DFT results

| crystal | space group | system | method | remark | result |
|---|---|---|---|---|---|
| aqueous species Hg(NH3)2(H2O)3²⁺ | - | trigonal bipyramidal, singlet | B3LYP-D4/C-PCM with no outer waters | - | bond distance between Hg and the ammonia nitrogen 2.118 Å; shortest bond distance between mercury and an aqua ligand 2.684 Å; longest Hg–O(H2O) bond 2.720 Å |
| beta-Si3N4 | P63/m, hexagonal | Tc_Si, charge -1, atom: N with 2 Si at 1.66 to 1.67 Å and 1 Tc at 1.97 Å, 2.0 Å from the defect | HSE06 ΔSCF on r2SCAN geometries | such values missed their lab check | N 1s core-level shift relative to the same site in the perfect crystal -1.70 eV; N 1s XPS chemical shift vs. the mean of all nitrogen sites in the defect-free crystal -1.60 eV |
| gas-phase reaction SiH2(NHtBu)2 → SiH2(NH2)(NHtBu) + Me2C=CH2 | - | - | ωB97M-V//PBE0-D3(BJ) | not checked against measurements | reaction enthalpy change, ΔH_rxn (298 K) 64.3 kJ mol⁻¹; Δ_rG (298 K, 1 bar) 6 kJ mol⁻¹; Δ_rG (500 K, 1 bar) -35 kJ mol⁻¹; Δ_rG (700 K, 1 bar) -76 kJ mol⁻¹ |
| W | Im-3m | in biaxial tension in (100), equal strains in the plane, free along its normal | r2SCAN | not checked against measurements | first-peak true stress of the perfect crystal in biaxial tension 35.8 GPa; biaxial engineering strain at peak stress 9 %; σ_ideal/M_biaxial 0.057 |
| interface between bcc molybdenum (110) and fcc aluminum (111) | - | listed from the bottom up, strained by up to 1.7%, each crystal's close-packed rows turned from the last one's by 12° | RPBE | the same calculation in r2SCAN missed its lab check; an idealized interface | W_ad of the Mo/Al interface with Mo below 3.32 J/m^2 |
| layered hexagonal (held flat) GaN with Yb on 8.33% of the cation sites | - | stress-free, one quasi-random Ga44Yb4N48 cell | LDA | not checked against measurements | total energy relative to the wurtzite structure 407.6 meV per formula unit |
| hydrogenated amorphous silicon nitride (SiN:H) with 20% H (modelled as Si44N62H26) | - | reaction Si-N + HF → Si-F + H-N of one molecule with one Si-N bond, mean over 3 typical bonds | r2SCAN on r2SCAN+rVV10 geometries | the same calculation in r2SCAN+rVV10 missed its lab check on reaction energies; the glass is a bond-switching model; many such bonds gave no path; at some sites the attacked bond doesn't fully break | reaction energy relative to the gas-phase molecule and the pristine glass (negative = exothermic) 0.51 eV |
| polar orthorhombic (Pca21) Hf0.5Zr0.5O2 with Bi on 12.5% of the cation sites and compensating vacancies on 3.12% of the O sites | - | stress-free, one quasi-random Hf14Zr14Bi4O62 cell | HSE06 on r2SCAN+rVV10 geometries | not checked against measurements | computed bandgap energy (counting any defect levels) 3.65 eV |
| amorphous In-Ga-Zn oxide (In:Ga:Zn = 4:2:3) | - | In atom (bonded to 6 O; 3.06 Å from the defect) at interstitial H (charge -1; as H on metal; nearest metals In at 1.7 Å, In at 2.1 Å, Zn at 2.9 Å, Ga at 3.0 Å and In at 3.1 Å) | r2SCAN | not checked against measurements; a learned potential made the glass; usually not the lowest form at this charge; without the cell's charged background, about 0.2 eV higher per unit of positive charge; with the core hole its sign may differ | In 1s binding energy shift in the initial-state approximation, relative to the In mean in the pristine film -0.78 eV; In 1s binding energy shift in the initial-state approximation, relative to the same atom without the defect 0.00 eV |
| step in which surface-bound Al(N(CH3)2)2 and TiI4 react to leave Al(N(CH3)2)2I and TiI3 bound to the aluminum-terminated (110) face of gamma-TiAl | - | - | harmonic transition-state theory on rev-vdW-DF2 | this method missed its lab check on barriers; the program warned about an electronic state; close to its periodic image, so may depend on the cell's size | log10 of the site-normalized backward rate constant in s⁻¹ at unit coverages, 300 °C 0.1 |
| the gas-phase dissociative electron attachment e⁻ + CuCl(NCMe) → CuCl⁻ + MeCN | - | NCMe: acetonitrile | r2SCAN-D4//ωB97X-D3(BJ) | not checked against measurements | reaction threshold energy from thermochemistry at 0 K 0.53 eV |
| reaction Al(C2H5)2(dmap)* → Al(C2H5)2* + dmap* on Al-terminated θ-CuAl2(001) | - | dmap: 1-dimethylamino-2-propoxide | rev-vdW-DF2 | this method missed its lab check; the barrier may be too low, as DFT didn't follow the whole path; the barrier may be far too high, as the path may not begin at the reactant's lowest pose; an earlier saddle may be higher | activation energy (E_a) relative to the adsorbed reactant state 1.36 eV; E_TS relative to the gas-phase reactant -0.44 eV |